Relaxed structures from a DFT study of the N vacancy at the perfect basal screw dislocation in AlN (P63mc)

They can include metastable forms and reference structures, such as a clean host or a free molecule. Learned potentials proposed many of the starting structures, and made any amorphous part.

The defect in the dipole's cell (Al288N287, charge +3), relaxed in r2SCAN:
575
Lattice="16.2484 -14.9327 1.5532 16.1962 14.9327 -1.5536 0 0 12.4276" pbc="T T T"
N 22.736 7.18 -0.689
Al 10.155 7.734 -0.562
Al 20.94 7.787 -0.503
N 20.943 9.675 -0.469
N 20.968 4.673 -0.417
Al 11.956 5.275 -0.381
N 11.947 7.173 -0.426
N 17.342 7.176 -0.381
Al 15.546 7.764 -0.361
N 15.547 9.659 -0.353
Al 11.972 10.221 -0.414
Al 17.341 10.256 -0.357
N 15.552 4.686 -0.289
Al 17.338 5.285 -0.312
N 17.332 12.151 -0.282
N 11.929 2.2 -0.169
N 17.327 2.19 -0.152
Al 15.544 12.735 -0.246
Al 15.531 2.79 -0.147
N 15.559 -0.299 0.109
Al 17.333 0.295 0.077
N 21.018 -0.307 0.202
Al 11.954 0.297 0.152
N 3.771 2.213 0.187
Al 29.063 2.794 0.191
Al 15.547 -2.197 0.261
N 10.197 -0.293 0.347
N 25.481 2.199 0.338
N 11.957 -2.789 0.352
Al 20.967 -2.217 0.403
Al 10.172 -2.178 0.497
Al 7.44 2.803 0.518
N 10.155 -5.259 0.614
N 7.437 4.708 0.587
Al 25.469 5.305 0.586
Al 22.7 -4.78 0.744
N 22.72 -2.864 0.69
Al 22.572 0.547 0.758
Al 23.647 7.788 0.843
Al 6.537 -4.651 0.916
Al 23.759 2.84 0.89
N 23.675 4.683 0.896
N 26.419 -5.298 0.994
N 6.523 -2.758 0.954
Al 9.23 5.264 0.97
N 9.224 7.167 0.966
Al 26.435 -2.238 1.136
Al 20.035 5.284 1.139
N 20.039 7.172 1.061
Al 12.856 7.752 1.139
N 12.861 9.646 1.14
Al 20.033 10.266 1.103
N 28.207 -2.815 1.238
Al 4.734 -2.184 1.169
N 9.177 2.206 1.232
N 12.857 4.688 1.198
N 18.251 4.683 1.243
N 14.649 7.171 1.194
Al 18.24 7.77 1.163
N 18.242 9.663 1.185
Al 14.656 10.24 1.208
Al 6.479 0.339 1.305
N 20.015 2.161 1.296
Al 14.649 5.276 1.251
N 14.651 12.135 1.294
Al 18.233 12.744 1.28
N 4.718 -0.288 1.377
N 26.519 -0.344 1.38
N 14.632 2.194 1.422
Al 12.842 2.793 1.371
Al 18.218 2.791 1.372
N 31.779 -0.298 1.454
Al 1.125 0.303 1.47
Al 28.278 0.284 1.486
Al 14.646 0.294 1.643
N 14.642 -12.742 1.679
Al 18.236 -12.133 1.704
N 12.871 -0.297 1.721
N 18.237 -0.315 1.661
Al 19.986 0.272 1.683
N 28.172 2.179 1.745
N 18.245 -10.234 1.846
N 14.653 -2.788 1.831
Al 18.234 -2.217 1.835
Al 4.679 2.812 1.785
N 12.856 -10.25 1.914
Al 14.656 -9.652 1.856
Al 20.036 -9.645 1.939
N 14.643 -7.758 1.917
Al 18.235 -7.17 1.937
N 18.238 -5.271 1.924
Al 14.645 -4.683 1.914
N 20.036 -2.791 1.943
Al 12.859 -2.192 1.878
Al 9.219 0.286 1.893
N 6.437 2.194 1.941
Al 26.421 2.811 1.927
N 20.035 -7.75 2.029
Al 12.853 -7.159 1.985
N 12.854 -5.271 1.995
Al 20.021 -4.695 2.009
N 23.781 -0.363 1.97
N 9.235 -2.764 2.095
N 26.373 4.68 2.101
Al 6.499 5.266 2.138
N 9.242 -7.749 2.158
Al 9.246 -4.659 2.184
Al 23.705 -2.266 2.199
Al 23.681 -7.199 2.268
N 23.694 -5.293 2.254
N 7.453 -5.254 2.442
N 22.734 7.17 2.415
Al 25.493 -4.717 2.525
Al 7.454 -2.171 2.497
N 22.665 2.047 2.517
Al 22.729 5.286 2.472
Al 10.147 7.745 2.537
N 25.477 -2.809 2.621
N 10.162 4.69 2.564
Al 20.938 7.778 2.598
N 20.943 9.669 2.635
N 3.826 -2.775 2.724
N 7.5 -0.278 2.711
N 20.95 4.672 2.687
Al 11.952 5.276 2.727
N 11.942 7.174 2.683
N 17.343 7.174 2.723
Al 15.547 7.762 2.747
Al 11.955 10.222 2.687
Al 29.118 -2.22 2.825
Al 10.154 2.801 2.778
Al 20.9 2.785 2.805
N 15.551 4.684 2.817
Al 17.337 5.283 2.79
N 15.55 9.656 2.758
Al 17.342 10.254 2.75
N 17.335 12.149 2.827
Al 25.497 0.253 2.887
N 11.931 2.197 2.938
N 17.325 2.187 2.949
Al 15.548 12.733 2.866
N 2.026 -0.29 2.999
N 29.137 -0.322 3.004
Al 3.808 0.318 2.981
Al 30.91 0.292 3.043
Al 15.529 2.789 2.957
N 17.338 -12.732 3.235
N 15.552 -0.3 3.216
Al 17.324 0.293 3.186
Al 15.554 -12.141 3.25
N 20.966 -0.328 3.278
Al 11.954 0.295 3.258
N 3.772 2.209 3.296
Al 29.081 2.795 3.312
N 15.55 -10.246 3.395
Al 17.344 -9.649 3.408
N 17.342 -2.79 3.397
Al 15.544 -2.199 3.369
Al 22.741 0.215 3.423
N 25.402 2.155 3.421
N 20.95 -10.22 3.49
Al 11.973 -9.641 3.5
N 11.945 -7.754 3.546
N 17.338 -7.753 3.481
Al 15.543 -7.167 3.471
N 15.545 -5.273 3.47
Al 17.333 -4.688 3.469
N 11.957 -2.791 3.459
Al 20.947 -2.24 3.501
N 10.196 -0.296 3.453
Al 20.949 -7.175 3.596
N 20.961 -5.266 3.571
Al 11.952 -4.679 3.556
Al 10.172 -2.18 3.603
Al 7.443 2.796 3.629
Al 10.155 -7.151 3.7
N 10.155 -5.262 3.722
N 22.75 -2.787 3.739
N 7.441 4.695 3.697
Al 25.445 5.283 3.695
N 22.746 -7.761 3.783
Al 22.755 -4.699 3.771
Al 23.643 7.784 3.948
Al 6.536 -4.654 4.022
Al 23.659 2.768 3.986
N 23.649 4.646 3.994
N 26.402 -5.285 4.082
N 6.523 -2.76 4.061
Al 9.228 5.268 4.073
N 9.217 7.173 4.069
Al 26.424 -2.224 4.224
Al 20.024 5.292 4.241
N 20.035 7.178 4.165
Al 12.852 7.755 4.243
N 12.853 9.649 4.244
Al 20.033 10.263 4.209
N 28.199 -2.814 4.342
Al 4.734 -2.185 4.278
N 9.18 2.199 4.342
N 12.856 4.688 4.304
N 18.24 4.689 4.35
N 14.646 7.173 4.3
Al 18.238 7.773 4.268
N 18.241 9.664 4.293
Al 14.648 10.243 4.312
N 26.45 -0.331 4.401
Al 6.479 0.337 4.414
N 20 2.184 4.405
Al 14.647 5.277 4.356
N 14.639 12.139 4.4
Al 18.233 12.744 4.389
N 4.719 -0.29 4.487
N 14.63 2.194 4.528
Al 12.84 2.793 4.477
Al 18.207 2.797 4.477
N 31.793 -0.301 4.576
Al 1.131 0.304 4.584
Al 28.213 0.281 4.555
Al 14.64 0.295 4.749
N 14.66 -12.742 4.793
Al 18.239 -12.132 4.813
N 12.867 -0.298 4.828
N 18.244 -0.305 4.763
Al 20.005 0.302 4.754
N 28.142 2.183 4.838
N 14.65 -2.789 4.938
Al 18.239 -2.209 4.941
Al 4.68 2.814 4.892
N 12.864 -10.249 5.027
N 18.247 -10.232 4.954
Al 14.66 -9.65 4.966
Al 20.038 -9.64 5.042
N 14.644 -7.758 5.025
Al 18.239 -7.168 5.041
N 18.247 -5.27 5.029
Al 14.644 -4.683 5.021
Al 12.858 -2.192 4.985
Al 9.22 0.284 5
Al 26.37 2.792 4.997
N 20.039 -7.742 5.131
Al 12.853 -7.162 5.093
N 12.853 -5.273 5.103
Al 20.038 -4.694 5.109
N 20.04 -2.79 5.056
N 23.757 -0.339 5.052
N 6.437 2.193 5.052
N 9.236 -2.764 5.202
N 26.36 4.672 5.203
Al 6.5 5.27 5.238
N 9.235 -7.762 5.265
N 23.683 -5.265 5.337
Al 9.245 -4.659 5.29
Al 23.693 -2.243 5.31
Al 23.671 -7.181 5.359
N 7.453 -5.256 5.548
N 22.733 7.171 5.518
Al 25.485 -4.704 5.616
Al 7.454 -2.172 5.604
Al 22.724 5.283 5.572
Al 10.145 7.75 5.633
N 25.468 -2.795 5.724
N 22.649 2.171 5.681
N 10.161 4.69 5.67
Al 20.938 7.78 5.702
N 20.943 9.67 5.742
N 3.826 -2.776 5.831
N 7.502 -0.279 5.819
N 20.933 4.703 5.796
Al 11.952 5.278 5.833
N 11.939 7.177 5.789
N 17.339 7.18 5.83
Al 11.949 10.228 5.786
Al 29.103 -2.211 5.923
Al 25.478 0.256 5.937
Al 10.155 2.801 5.884
Al 20.881 2.824 5.912
N 15.546 4.687 5.924
Al 17.33 5.289 5.896
Al 15.544 7.766 5.852
N 15.544 9.661 5.864
Al 17.338 10.258 5.856
N 17.326 12.153 5.933
N 11.932 2.197 6.046
Al 15.536 12.736 5.97
N 2.027 -0.29 6.112
N 29.1 -0.312 6.091
Al 3.809 0.32 6.091
Al 30.885 0.293 6.14
N 17.315 2.192 6.056
Al 15.522 2.792 6.064
N 17.343 -12.731 6.345
N 15.545 -0.3 6.319
Al 17.314 0.296 6.281
Al 22.654 0.363 6.305
Al 15.56 -12.14 6.363
N 20.937 -0.301 6.378
Al 11.956 0.296 6.367
N 3.773 2.212 6.406
Al 29.061 2.793 6.404
N 15.554 -10.244 6.505
Al 17.346 -9.648 6.515
N 17.341 -2.79 6.5
Al 15.544 -2.198 6.475
N 25.388 2.158 6.529
N 20.951 -10.218 6.595
Al 11.961 -9.647 6.604
N 17.34 -7.752 6.586
Al 15.544 -7.167 6.578
N 15.546 -5.272 6.576
Al 17.335 -4.687 6.57
N 11.958 -2.79 6.567
Al 20.949 -2.219 6.608
N 10.197 -0.294 6.562
N 11.942 -7.757 6.652
Al 20.95 -7.171 6.699
N 20.961 -5.264 6.68
Al 11.952 -4.679 6.662
Al 10.173 -2.179 6.712
Al 7.443 2.804 6.737
Al 10.153 -7.152 6.802
N 10.155 -5.262 6.827
N 7.438 4.707 6.808
Al 25.45 5.297 6.796
N 22.746 -7.757 6.883
Al 22.752 -4.685 6.852
N 22.748 -2.769 6.859
Al 6.536 -4.655 7.129
Al 23.666 2.832 7.092
N 23.657 4.695 7.11
Al 23.642 7.781 7.054
N 26.395 -5.279 7.181
N 6.524 -2.761 7.168
Al 9.229 5.269 7.176
N 9.218 7.175 7.17
Al 26.407 -2.217 7.324
Al 20.012 5.317 7.345
N 20.03 7.196 7.274
Al 12.852 7.759 7.348
N 12.85 9.657 7.347
Al 20.032 10.263 7.316
N 28.184 -2.807 7.446
Al 4.735 -2.186 7.385
N 12.856 4.689 7.412
N 14.645 7.176 7.408
Al 18.233 7.78 7.376
N 18.238 9.67 7.399
Al 14.646 10.247 7.417
N 26.416 -0.322 7.499
Al 6.481 0.34 7.52
N 9.18 2.207 7.45
N 19.98 2.201 7.516
N 18.234 4.698 7.456
Al 14.648 5.279 7.466
N 14.625 12.146 7.508
Al 18.232 12.745 7.493
N 4.721 -0.289 7.594
Al 28.184 0.285 7.642
N 14.634 2.196 7.64
Al 12.842 2.793 7.585
Al 18.19 2.808 7.583
N 31.77 -0.298 7.68
Al 1.119 0.303 7.689
Al 19.944 0.318 7.835
N 14.645 -12.74 7.895
Al 18.24 -12.132 7.922
N 12.872 -0.295 7.938
N 18.214 -0.308 7.863
Al 14.647 0.295 7.86
N 28.133 2.184 7.941
N 14.654 -2.787 8.047
Al 18.232 -2.209 8.046
Al 4.683 2.82 7.999
N 12.858 -10.25 8.132
N 18.248 -10.232 8.062
Al 14.655 -9.651 8.071
Al 20.038 -9.64 8.146
N 14.643 -7.758 8.131
Al 18.236 -7.167 8.147
N 18.24 -5.267 8.134
Al 14.646 -4.682 8.128
Al 12.86 -2.191 8.093
Al 9.221 0.287 8.108
Al 26.366 2.801 8.08
N 20.036 -7.742 8.234
Al 12.851 -7.163 8.198
N 12.854 -5.273 8.209
Al 20.024 -4.69 8.204
N 20.038 -2.787 8.16
N 6.438 2.197 8.159
N 9.235 -2.764 8.309
N 23.755 -0.32 8.271
N 26.359 4.677 8.308
Al 6.503 5.287 8.35
N 9.239 -7.751 8.37
Al 23.675 -7.187 8.448
N 23.682 -5.273 8.424
Al 9.244 -4.661 8.397
Al 23.683 -2.212 8.437
N 22.732 7.176 8.632
N 7.452 -5.257 8.655
Al 25.482 -4.703 8.714
Al 7.454 -2.171 8.71
Al 22.724 5.289 8.687
Al 10.152 7.741 8.73
N 25.455 -2.793 8.838
N 22.622 2.274 8.767
N 10.159 4.703 8.78
Al 20.937 7.78 8.815
N 3.824 -2.776 8.937
N 7.502 -0.277 8.925
N 20.921 4.737 8.901
Al 11.955 5.277 8.941
N 11.942 7.175 8.895
N 17.341 7.181 8.941
N 20.942 9.672 8.851
Al 11.955 10.238 8.89
Al 29.083 -2.211 9.025
Al 25.435 0.293 9.024
Al 10.154 2.808 8.993
Al 20.845 2.878 9.013
N 15.551 4.687 9.033
Al 17.336 5.29 9.01
Al 15.545 7.768 8.959
N 15.544 9.663 8.968
Al 17.338 10.259 8.963
N 17.327 12.154 9.038
Al 22.452 0.5 9.141
Al 15.538 12.737 9.073
N 2.025 -0.289 9.214
N 29.055 -0.309 9.198
Al 3.807 0.322 9.194
Al 30.865 0.291 9.246
N 11.93 2.201 9.153
N 17.329 2.194 9.175
Al 15.531 2.791 9.177
N 15.559 -0.297 9.435
Al 17.334 0.297 9.407
N 17.335 -12.732 9.45
Al 15.549 -12.143 9.465
N 20.887 -0.309 9.453
Al 11.955 0.298 9.474
N 3.771 2.216 9.509
Al 29.055 2.789 9.504
N 15.55 -10.247 9.611
Al 17.343 -9.648 9.621
N 17.348 -2.783 9.614
Al 15.547 -2.195 9.584
N 25.389 2.175 9.631
N 20.956 -10.207 9.703
Al 11.96 -9.646 9.709
N 17.338 -7.751 9.693
Al 15.543 -7.166 9.684
N 15.548 -5.271 9.683
Al 17.336 -4.683 9.681
N 11.958 -2.789 9.674
Al 20.939 -2.216 9.714
N 10.198 -0.293 9.669
N 11.942 -7.756 9.76
Al 20.933 -7.179 9.805
N 20.931 -5.272 9.783
Al 11.952 -4.678 9.768
Al 10.173 -2.178 9.818
Al 7.442 2.807 9.841
Al 10.154 -7.149 9.908
N 10.155 -5.259 9.935
Al 22.703 -4.738 9.894
N 7.439 4.714 9.911
Al 25.443 5.299 9.898
N 22.751 -7.717 9.996
N 22.738 -2.794 9.968
Al 6.535 -4.654 10.235
Al 23.672 2.79 10.219
N 23.653 4.668 10.23
Al 23.643 7.791 10.16
N 26.403 -5.288 10.278
N 6.523 -2.759 10.274
Al 9.225 5.284 10.285
N 9.21 7.212 10.279
Al 26.365 -2.222 10.44
N 20.034 7.19 10.393
N 12.85 9.657 10.45
Al 20.032 10.266 10.423
Al 4.734 -2.184 10.49
N 12.859 4.689 10.518
Al 20.026 5.31 10.471
N 14.646 7.176 10.514
Al 12.853 7.757 10.453
Al 18.236 7.779 10.486
N 18.239 9.669 10.505
Al 14.65 10.245 10.525
N 28.159 -2.785 10.558
Al 6.48 0.342 10.624
N 9.177 2.207 10.555
N 20.029 2.193 10.63
N 18.249 4.69 10.569
Al 14.649 5.279 10.573
N 14.636 12.143 10.611
Al 18.232 12.745 10.599
N 4.72 -0.287 10.698
N 26.27 -0.308 10.68
N 14.633 2.195 10.746
Al 12.843 2.794 10.692
Al 18.22 2.797 10.703
N 31.771 -0.298 10.775
Al 1.119 0.303 10.791
Al 28.176 0.279 10.757
N 14.636 -12.744 11.001
Al 18.236 -12.133 11.026
N 12.871 -0.295 11.043
N 18.272 -0.297 10.99
Al 14.646 0.296 10.967
Al 20.044 0.31 11.003
N 28.125 2.171 11.05
Al 4.681 2.819 11.105
N 12.854 -10.255 11.239
N 18.245 -10.234 11.167
Al 14.653 -9.652 11.177
N 14.642 -7.759 11.237
N 18.244 -5.266 11.243
Al 14.645 -4.681 11.235
N 14.652 -2.787 11.152
Al 12.859 -2.19 11.199
Al 18.244 -2.2 11.159
Al 9.219 0.287 11.214
Al 26.384 2.838 11.165
Al 20.035 -9.643 11.255
N 20.032 -7.747 11.341
Al 12.852 -7.159 11.303
Al 18.234 -7.166 11.254
N 12.854 -5.271 11.315
Al 20.029 -4.687 11.328
N 20.052 -2.776 11.275
N 6.437 2.199 11.262
N 9.235 -2.762 11.415
N 26.364 4.694 11.409
N 9.235 -7.75 11.477
Al 9.245 -4.657 11.503
Al 6.502 5.286 11.452
Al 23.671 -7.15 11.566
N 23.676 -5.118 11.553
Al 23.675 -2.928 11.572
N 7.452 -5.251 11.763
Al 7.453 -2.17 11.816
Al 22.74 5.301 11.791
Al 25.572 -4.768 11.851
N 22.76 2.032 11.943
N 10.159 4.702 11.88
N 3.825 -2.774 12.043
N 25.482 -2.839 11.963
N 7.5 -0.276 12.031
Al 29.1 -2.212 12.135
Al 10.153 2.807 12.096
Al 20.932 2.791 12.128
N 2.024 -0.289 12.317
N 29.082 -0.307 12.293
Al 3.807 0.321 12.299
Al 30.883 0.293 12.346
Al 25.783 0.405 12.351
N 17.333 -12.732 12.555
Al 15.549 -12.142 12.569
N 15.549 -10.246 12.715
Al 17.343 -9.649 12.728
N 17.344 -2.789 12.714
N 20.954 -10.207 12.81
Al 11.968 -9.635 12.814
N 17.338 -7.752 12.8
Al 15.542 -7.167 12.791
N 15.545 -5.273 12.789
Al 17.334 -4.687 12.787
N 11.944 -7.75 12.865
Al 20.929 -7.19 12.915
N 20.931 -5.291 12.899
Al 11.952 -4.678 12.875
Al 10.154 -7.147 13.014
N 22.752 -7.717 13.09
